Computed values

The initial uptake of tetraisopropoxohafnium after the inhibitor aniline (100 Pa; a full layer wherever it stays) on clean Cu(111) vs. amorphous SiO₂ with 4.1 OH/nm² (partial pressure of the precursor: 10 Pa) was studied in transition-state theory on r2SCAN+rVV10 (no better than guessing on published processes) (remark: this method missed its lab check on sticking probabilities; first steps on ideal surfaces, not a film's selectivity; one patch of a glass that a learned potential made; the slab has a lower form; this approach missed its lab check on selectivity; uptake on Cu(111) is rough), where its log10 of the Cu(111)/SiO₂ uptake rate ratio at 350 °C equals -0.1.